Ta4Nb4Mo (I4/mmm, No. 139) was studied in r2SCAN, where its elastic constant (C11) equals 300 GPa, its elastic constant (C12) equals 151 GPa, its elastic constant (C13) equals 142 GPa, its elastic constant (C33) equals 307 GPa, its elastic constant (C44) equals 36.2 GPa and its elastic constant (C66) equals 36.3 GPa.
Within r2SCAN+rVV10, K4ZnP2 (R-3m, No. 166) is found to have an elastic constant (C11) of 35.0 GPa, an elastic constant (C12) of 12.0 GPa, an elastic constant (C13) of 8.6 GPa, an elastic constant (C33) of 47.7 GPa, an elastic constant (C44) of 4.9 GPa and an elastic constant (C14) of -0.5 GPa.